DFT results

compound, space group, case, functional, result
PtSnZr2, "Amm2, No. 38", 3/3 superlattice, DFT (PBEsol), density of states N(E) averaged over approximately EF ± 0.4 eV 0.683 states/eV per atom
CuSiAsTe, "R3m, No. 160", -, PET-OMat-S (machine-learned potential), volume 24.1 Å^3/atom